{"formula": "CdHgGa2Al2Te8", "sg": "C2, #5", "xc": "DFT (LDA)", "remark": "doubtful: it includes the strain energy of another functional's geometry", "formation energy referenced to the I-4 phases of HgGaAlTe4 and CdGaAlTe4 [meV per atom]": -0.033}